First-principles data

* LiSr₃TaO₆ in R3̄c, #167, neutral Ta-on-Li antisite (Ta_Li), 44-atom cell: DFT-PBEsol mean outward shift of the defect site's first shell of neighbours -0.070 Å, largest shift of a host atom 0.080 Å
* In₅Al₂As₇ in I4̄m2, #119, Pb atom occupying an In lattice site (Pb_In) (site 1 of 3), 1 in 10: hybrid DFT (HSE06) (remark: doubtful: it includes the strain energy of another functional's geometry) substitution energy 1.52 eV
* CaPdIn₄ in P2₁/m, #11, neutral In vacancy defect (Vac_In) (next to 3 Ca, 6 In and 3 Pd), 24-atom cell: DFT (r2SCAN) mean outward shift of the defect site's first shell of neighbours -0.050 Å, largest shift of a host atom 0.140 Å
* BaScAuTe3 in P21/m, (001) surface, 9.6 Å film: mBEEF ionization energy 5.00 eV
* LaNi3GaB in P-31m, neutral Ga-on-B antisite, 36-atom cell, from the pure elements: DFT (r2SCAN) formation energy 1.15 eV
* bcc Mo, substitutional Sr (Sr_Mo), 6.25% Sr: hybrid DFT (HSE06) density of states within about 0.4 eV of the Fermi level 0.503 states/eV per atom
* Hf2CuGa in Fm-3m, (110) surface, 9.2 Å film: hybrid DFT (HSE06) calculated band gap 0.00 eV
* KTlAu2Te2 in P-3m1: DFT-PBEsol elastic constant C33 28.95 GPa, elastic constant C44 12.49 GPa, Poisson's ratio (Hill average) 0.316, longitudinal speed of sound in a polycrystal 2.571 km/s, transverse speed of sound in a polycrystal 1.332 km/s, elastic Debye temperature 143.5 K
* PtCu₃Al₃ in R3m, #160, neutral Al vacancy defect (Vac_Al) (next to 6 Al and 6 Cu), 28-atom cell, from the pure elements: hybrid DFT (HSE06) (remark: doubtful: it includes the strain energy of another functional's geometry) formation energy 1.15 eV
* Na2Tl3Br5 in C2/m, (110) surface, 8.4 Å film: DFT-PBEsol ionization energy 5.47 eV
* FeCoPtNi in I-4m2, neutral Ni-on-Co antisite, 32-atom cell, from the pure elements: DFT-PBEsol formation energy -0.14 eV
* NiV₂S₄(010) in C2/m, #12, 4.8 Å film: DFT (r2SCAN) mean distance to the nearest neighbour 2.248 Å, distance between the film's outermost nuclei 3.830 Å, shortest distance between two atoms 2.207 Å
* Sc2PtPdGa4 in Amm2, (010) surface, 8.4 Å film: PET-OMAD-S (machine-learned potential) surface energy 1.49 J/m²
* CaAl₂SiO₆ in Cc, #9, Sn atom occupying an Al lattice site (Sn_Al) (6-fold site), 1 in 8: r2SCAN+rVV10 net spin moment of the cell 1 μB, largest spin moment on one atom 0.217 μB
* Ag₃Cu₂ in P4mm, #99: hybrid DFT (HSE06) density of states within about 0.2 eV of the Fermi level 0.245 states/eV per atom
* TlInF₃(010) in C2/m, #12, 6.5 Å film: DFT-PBEsol electron affinity 3.63 eV
* Sc₂VAsO₈ in I4̄m2, #119: mBEEF formation energy -2.84 eV per atom
* MgAu₂ZnAl in P3m1, #156: PET-OMat-S (machine-learned potential) (remark: without LO-TO splitting) highest zone-center phonon 286 cm⁻¹
* Zr₂SnPtSe₈ in P3m1, #156, neutral Se vacancy defect (Vac_Se) (site 1 of 8), 36-atom cell: r2SCAN+D3(BJ) calculated gap between filled and empty levels 0.000 eV
* AgInHfS₃ in Cmcm, #63: PET-OMat-S (machine-learned potential) volume 23.9 Å³ per atom
* NbRh(100) in Pmma, #51, 6.8 Å film: DFT (r2SCAN) surface energy 2.39 J/m²
* La₂IrPd in Amm2, #38: optB88-vdW calculated band gap 0.00 eV
* Sc₆P₂As₃Sb in C2/m, #12, Ge atom occupying a P lattice site (Ge_P), 1 in 6: r2SCAN+SOC density of states within about 0.4 eV of the Fermi level 0.173 states/eV per atom
* MgLaCuP₂(112̄0) in P3m1, #156, 6.2 Å film: DFT-PBEsol surface energy 1.06 J/m²
* TiMoSi₂C₄ in P3m1, #156, neutral Si vacancy defect (Vac_Si) (site 2 of 2), 32-atom cell, from the pure elements: DFT (r2SCAN) formation energy 4.01 eV
* Cu₂Te in Cmcm, #63, atomically thin sheet, 1 layer: r2SCAN+rVV10 (remark: doubtful) cleavage energy 0.60 J/m²
* V2Ir3Al in P4/mmm: DFT (r2SCAN) lattice constant a 2.801 Å, lattice constant c 10.39 Å
* Pt8PdAl2 in C2/m: EAM (force field) bulk modulus 250 GPa
* Pt₅S₄Se₃Te₃ in P3m1, #156, neutral native Te interstitial (Teᵢ), 45-atom cell: mBEEF density of states within about 0.4 eV of the Fermi level 0.261 states/eV per atom
* TaPt₂S₃Se₃ in P3m1, #156, neutral S vacancy defect (Vac_S) (site 2 of 3), 36-atom cell: r2SCAN+rVV10 density of states within about 0.4 eV of the Fermi level 0.323 states/eV per atom
* ZnTiN2 in Pna21, (010) surface, 13.0 Å film: hybrid DFT (HSE06) ionization energy 5.11 eV
* VPtB(001) in Cmcm, #63, 5.8 Å film: hybrid DFT (HSE06) (remark: doubtful: it includes the strain energy of another functional's geometry) surface energy 2.89 J/m²